Computed values

Calculations on Ti₃S in Cmcm with derived from ABINIT (r²SCAN) and from the RPA on formation and cohesion (on r²SCAN's orbitals) yield a random-phase approximation energy of formation relative to the DFT value of 0.068 eV atom⁻¹. With r2SCAN meta-GGA, we obtain for the (10-13) face of Mn₃Pt in P6₃/mmc an electron work function of 4.12 eV. Calculations on the (113) face of Lu₄CoGe₈ in Pmm2 (spin-unpolarized) with r2SCAN meta-GGA yield a surface energy of 1.12 J m-2. Calculations on the (112) face of ScCu₂Si₂ in I4/mmm with r2SCAN meta-GGA yield a surface energy of 1.50 J m-2.